Simulation summary

Q: What does RPBE//rev-vdW-DF2 give for the reaction MoCl5* + AlH3* → AlH3Cl* + MoCl4* on Mo(110) (remark: this method puts whole depositions too far uphill; a bond is so stretched that an adsorbate may be little more than its pieces)?
A: The reaction energy at infinite separation of the adsorbed species is -1.10 eV.

Q: What does r2SCAN+rVV10 give for the reaction CoCp(CO)2 → Co(C5H5)(CO)* + CO* (CoCp(CO)2 = dicarbonyl(cyclopentadienyl)cobalt) at a full inhibitor layer of bis(dimethylamino)dimethylsilane (bound by SiMe2(NMe2)2 → SiC6H17N2* + ½ H2; 1.9 per nm²) on bare ruthenium(0001) (supercell area of 1.57 nm²) (remark: not checked against measurements; the inhibitors move aside, over an unknown barrier)?
A: The reaction energy with the products still adsorbed, referenced to the separated reactants is -2.76 eV.